DFT results

crystal, system, functional, remark, result
In₂O₃ (amorphous), "In atom (bonded to 5 O at 2.03 to 2.31 Å), sample 6, generated by quenching, no defect introduced", r2SCAN with semicore states, "such values missed their lab check, which had only other elements; a learned potential made the glass; the sign means little, as η is near 1", C_Q(¹¹⁵In) -178 MHz
"In-Ga-Zn oxide (amorphous, 3:2:1 metal atomic ratio)", "In atom (bonded to 6 O; 3.60 Å from the defect) at an O vacancy holding one H (charge -1; as H on metal; the missing O was bonded to 2 In and 2 Ga; nearest metals Ga at 1.7 Å, Ga at 1.9 Å, In at 2.9 Å, In at 3.4 Å and In at 3.4 Å)", LAK on r2SCAN geometries, "such values missed their lab check, which had only other elements; a learned potential made the glass; it may ionize in a larger cell; metals trap two of the electrons, and in HSE06 such forms are almost never as stable as charge +1; includes a lasting rearrangement of the glass", C_Q(¹¹⁵In) -348 MHz
amorphous oxide of In and Zn in the atomic ratio 5:1, "In atom (bonded to 5 O at 2.06 to 2.21 Å) (the lower in coupling of 2 such), sample 6, generated by quenching, no defect introduced", LAK on r2SCAN geometries, "such values missed their lab check, which had only other elements; a learned potential made the glass", C_Q(¹¹⁵In) -206 MHz
"In-Ga-Zn oxide (amorphous, 3:1:1 metal atomic ratio)", "In atom (bonded to 4 O; 3.64 Å from the defect) at an O vacancy (charge 0; the missing O was bonded to 2 In and 2 Zn; nearest metals In at 1.6 Å, In at 1.8 Å, Zn at 2.3 Å, Zn at 2.5 Å and Zn at 3.2 Å)", LAK on r2SCAN geometries, "such values missed their lab check, which had only other elements; a learned potential made the glass; includes a lasting rearrangement of the glass", C_Q(¹¹⁵In) -256 MHz
amorphous oxide of In and Ga in the atomic ratio 2:1, "In atom (bonded to 6 O at 2.08 to 2.44 Å) (the lower in coupling of 2 such), sample 6, generated by quenching, no defect introduced", r2SCAN with semicore states, "such values missed their lab check, which had only other elements; a learned potential made the glass", C_Q(¹¹⁵In) 264 MHz
amorphous oxide of In and Ga in the atomic ratio 3:1, "In atom (bonded to 5 O; 3.41 Å from the defect) at an O vacancy (charge 0; the missing O was bonded to 2 In and 1 Ga; nearest metals In at 1.9 Å, In at 2.1 Å, Ga at 2.1 Å, In at 3.4 Å and In at 3.5 Å)", HSE06 on r2SCAN geometries, "such values missed their lab check, which had only other elements; a learned potential made the glass; it may ionize in a larger cell", C_Q(¹¹⁵In) 154 MHz
amorphous oxide of In and Zn in the atomic ratio 1:1, "In atom (bonded to 5 O; 3.12 Å from the defect) at an O vacancy with one H 4.1 Å away (charge -1; as H on metal; the missing O was bonded to 2 In and 2 Zn; the metals nearest to the vacant site are Zn at 1.6 Å, In at 1.8 Å, In at 2.5 Å, In at 3.1 Å and Zn at 3.3 Å)", DFT (r2SCAN), "such values missed their lab check, which had only other elements; a learned potential made the glass; metals trap two of the electrons, and in HSE06 such forms are almost never as stable as charge +1", C_Q(¹¹⁵In) 250 MHz; EFG tensor asymmetry 0.54
amorphous In-Ga oxide (In:Ga = 1:1), "In atom (bonded to 4 O and 1 H; to 5 O without the defect; 2.22 Å from the defect) at an O vacancy holding two H (charge +2; as one H on metal and a hydroxyl; the missing O was bonded to 2 In and 2 Ga; nearest metals Ga at 2.0 Å, In at 2.3 Å, Ga at 2.3 Å, In at 3.0 Å and In at 3.3 Å)", DFT (r2SCAN), "such values missed their lab check, which had only other elements; a learned potential made the glass; the sign means little, as η is near 1", C_Q(¹¹⁵In) 252 MHz; EFG tensor asymmetry 0.92
"In-Ga-Zn oxide (amorphous, 4:1:1 metal atomic ratio)", "In atom (with a share of the trapped electrons; neighbours O at 2.06, 2.21, 2.25 and 2.29 Å; nearest metal In at 2.87 Å; 1.88 Å from the defect) at an O vacancy (charge 0; the missing O was bonded to 3 In and 1 Zn; nearest metals In at 1.9 Å, In at 2.2 Å, Zn at 2.5 Å, In at 2.6 Å and Ga at 3.2 Å)", HSE06 on r2SCAN geometries, "such values missed their lab check, which had only other elements; a learned potential made the glass", C_Q(¹¹⁵In) -308 MHz; EFG tensor asymmetry 0.43
amorphous oxide of In and Zn in the atomic ratio 1:2, "In atom (bonded to 6 O; 2.80 Å from the defect) at interstitial H (charge +1; as a hydroxyl; nearest metals Zn at 2.4 Å, Zn at 2.4 Å, Zn at 2.5 Å, Zn at 2.6 Å and In at 2.8 Å)", LAK on r2SCAN geometries, "such values missed their lab check, which had only other elements; a learned potential made the glass", C_Q(¹¹⁵In) 124 MHz
amorphous In-Zn oxide (In:Zn = 2:1), "In atom (bonded to 6 O; 2.64 Å from the defect) at interstitial H (charge +1; as a hydroxyl; nearest metals In at 2.6 Å, In at 2.6 Å, In at 2.7 Å, Zn at 2.8 Å and Zn at 2.9 Å)", DFT (r2SCAN), "such values missed their lab check, which had only other elements; a learned potential made the glass; the sign means little, as η is near 1", C_Q(¹¹⁵In) -112 MHz; EFG tensor asymmetry 0.96
amorphous oxide of In and Ga in the atomic ratio 1:2, "In atom (neighbours O at 2.15, 2.24, 2.25, 2.26 and 2.33 Å; H at 1.77 Å; nearest metal Ga at 3.29 Å; 1.77 Å from the defect) at interstitial H (charge -1; as H on metal; nearest metals In at 1.8 Å, Ga at 2.3 Å, Ga at 2.5 Å, In at 3.0 Å and In at 3.1 Å)", DFT (r2SCAN), "such values missed their lab check, which had only other elements; a learned potential made the glass; usually not the lowest form at this charge; the sign means little, as η is near 1", C_Q(¹¹⁵In) 264 MHz; EFG tensor asymmetry 0.94
"In-Ga-Zn oxide (amorphous, 2:3:1 metal atomic ratio)", "In atom (bonded to 5 O; to 6 O without the defect; 3.30 Å from the defect) at interstitial H (charge -1; as H on metal; nearest metals In at 1.9 Å, In at 2.0 Å, Ga at 2.7 Å, In at 3.1 Å and Zn at 3.2 Å)", HSE06 on r2SCAN geometries, "such values missed their lab check, which had only other elements; a learned potential made the glass; usually not the lowest form at this charge; includes a lasting rearrangement of the glass", C_Q(¹¹⁵In) -210 MHz
"In-Ga-Zn oxide (amorphous, 10:1:1 metal atomic ratio)", "In atom (bonded to 6 O at 2.07 to 2.56 Å), sample 5, generated by quenching, no defect introduced", LAK on r2SCAN geometries, "such values missed their lab check, which had only other elements; a learned potential made the glass", C_Q(¹¹⁵In) -197 MHz